Calculated properties

- VTiCN (R3m), O substituting for N, 14.3% O: PBEsol DOS near E<sub>F</sub> (about ±0.4 eV) 0.434 states/eV per atom
- VTaNbC3 (P3m1): r2SCAN DOS near E<sub>F</sub> (about ±0.4 eV) 0.419 states/eV per atom
- PtSeTe (P3m1, trigonal): PBE (remark: doubtful) DOS near E<sub>F</sub> (about ±0.4 eV) 0.318 states/eV per atom
- CdMg4SeTe4 (R-3m): LDA DOS near E<sub>F</sub> (about ±0.4 eV) 0.170 states/eV per atom
- TaFe (Pm-3m, cubic): r2SCAN+rVV10 DOS near E<sub>F</sub> (about ±0.4 eV) 0.696 states/eV per atom, spin polarization near the Fermi level 51.57 %, largest atomic spin magnetic moment 1.584 μB
- HfNb<sub>2</sub>VO<sub>8</sub> (P2/m, monoclinic): PBEsol DOS near E<sub>F</sub> (about ±0.4 eV) 0.371 states/eV per atom, spin polarization near the Fermi level 57.89 %, largest atomic spin magnetic moment 1.874 μB
- MnSb<sub>2</sub>Se<sub>4</sub> (P-1, triclinic), neutral selenium vacancy (V<sub>Se</sub>) (site 4 of 4), simulation box of 28 atoms: rVV10 (remark: not the ground state) DOS near E<sub>F</sub> (about ±0.4 eV) 0.222 states/eV per atom, total magnetization of the cell 19.59 μB, largest atomic spin magnetic moment 4.174 μB
- Fe<sub>4</sub>Pt<sub>5</sub>Ni<sub>7</sub> (Cmm2, orthorhombic), iridium replacing platinum (Ir<sub>Pt</sub>) (site 4 of 4), 20% Ir substitution: r2SCAN+rVV10 DOS near E<sub>F</sub> (about ±0.4 eV) 0.578 states/eV per atom, spin polarization near the Fermi level -43.63 %, largest atomic spin magnetic moment 3.362 μB